Q: What does vdW-DF3-opt1 give for Re2S3Se [Pm]?
A: The formation energy is -0.5 eV/atom.

Q: What does GFN1-xTB (tight binding) give for GeSi3 [R3m]?
A: The volume is 23 Å³/atom.

Task: estimate the HSE06 hybrid DFT result for cesium lithium aluminum chloride (Cs2LiAlCl6) [Fm-3m] (remark: without LO-TO splitting).
Answer: highest zone-center phonon 330 cm-1

Task: estimate the r2SCAN meta-GGA result for Mn2FeGa intermetallic [P4/mmm] (remark: doubtful: it relaxed to a cell whose proportions differ from the given one's by over 8%).
Answer: bulk modulus 128 GPa

Task: estimate the GFN1-xTB (tight binding) result for SiGe [Pmma] (+4.5% biaxial strain in the (010) plane).
Answer: volume 25 Å³/atom

Q: What does N12 give for strontium silver selenide (SrAg2Se2) [P-3m1]?
A: The computed band gap is 0.6 eV.

Task: estimate the r2SCAN meta-GGA result for magnesium zinc arsenide (Mg2ZnAs2) [P3m1].
Answer: lowest optical phonon at the zone centre (negative if imaginary) 92.98 cm⁻¹, mean lattice thermal conductivity at 300 K 1.849 W/(m K), lattice thermal conductivity across the c axis at 300 K 2.151 W/(m K) and mean lattice thermal conductivity at 300 K with a single isotope of each element 1.866 W/(m K)

Task: estimate the r2SCAN meta-GGA result for Ag2PbSeTe2 [Cmc21].
Answer: lowest optical phonon at the zone centre (negative if imaginary) 17.10 cm⁻¹

Task: estimate the r2SCAN meta-GGA result for RhPb2 intermetallic [Fm-3m].
Answer: density 11.87 g/cm³, mean distance to the nearest neighbour 2.864 Å, lattice constant a 6.615 Å and mean distance from the Pb site to its 4 nearest neighbours 2.864 Å

Task: estimate the rVV10 result for Mo2W2Se7S [Cm] (-1% uniaxial strain along [001]).
Answer: lowest optical phonon at the zone centre (negative if imaginary) 22.84 cm⁻¹

Task: estimate the SevenNet-0 (machine-learned potential) result for tantalum vanadium carbide (TaVC) [P31m].
Answer: formation energy -0.5 eV/atom

Task: estimate the PET-OMAD-S (machine-learned potential) result for zirconium sulfide (Zr2S) [P63/mmc] (-0.75% uniaxial strain along [0001]) (remark: without LO-TO splitting).
Answer: highest zone-center phonon 326 cm-1

Q: What does PBEsol+D3 give for SbNS2Cl6 [Immm] (at 2 GPa)?
A: The lowest optical phonon at the zone centre (negative if imaginary) is -33.21 cm⁻¹.

Q: What does DFT (PBEsol) give for TiVC2 [R3m]?
A: The elastic constant C13 is 169.1 GPa, the elastic constant C33 is 601.7 GPa, the elastic constant C44 is 131.7 GPa, the Poisson's ratio (Hill average) is 0.264, the longitudinal speed of sound in a polycrystal is 9.621 km/s and the transverse speed of sound in a polycrystal is 5.451 km/s.

Q: What does PET-MAD-S 1.6 (machine-learned potential) give for In2ZrF6 [C2/m]?
A: The volume is 19 Å³/atom.

Task: estimate the OFR2 result for strontium osmium iridium selenide (SrOsIrSe6) [P312].
Answer: formation energy -0.5 eV/atom

Task: estimate the PET-MAD-S 1.6 (machine-learned potential) result for Sr2PdLiN [P4/mmm].
Answer: shear modulus (Hill average) 32.43 GPa, Young's modulus (Hill average) 79.66 GPa, elastic constant C11 110.9 GPa, elastic constant C12 30.31 GPa, elastic constant C13 19.20 GPa and elastic constant C33 85.77 GPa

Task: estimate the HSE06 hybrid DFT result for In2GaBSb2P2 [Pmm2].
Answer: volume 24 Å³/atom

Q: What does DFT (PBEsol) give for Ta3In intermetallic [Cmmm]?
A: The density of states within about 0.2 eV of the Fermi level is 0.896 states/eV per atom, the mean Fermi velocity is 4.218 10⁵ m/s, the Drude plasma energy (mean over directions) is 5.354 eV, the resistivity times mean free path, ρλ (mean over directions) is 8.935 10⁻¹⁶ Ω m² and the energy relative to the P4/mmm structure is 43.32 meV/atom.

Task: estimate the MS2 result for Ti3Ru3GeSi2 [P-62m] (remark: doubtful: it includes the strain energy of another functional's geometry).
Answer: formation energy -0.7 eV/atom

Q: What does MACE-MPA-0 (machine-learned potential) give for indium chromium oxide (InCrO2) [R-3m]?
A: The bulk modulus is 126 GPa.

Task: estimate the HSE06 hybrid DFT result for CoAs2 (cobalt diarsenide) [P21/c].
Answer: computed smallest direct gap 0.383 eV
When it is measured, the band gap is 0.35 eV (thermal gap, approximate).

Q: What does mTASK give for Al4PAsSb2 [Pmm2] (remark: doubtful)?
A: The electron effective mass is 0.31 m_e.

Task: estimate the r2SCAN+D3(BJ)-ATM result for Ba3SrNb2O9 [P-3m1].
Answer: highest zone-centre vibration of the computed cell 836.2 cm⁻¹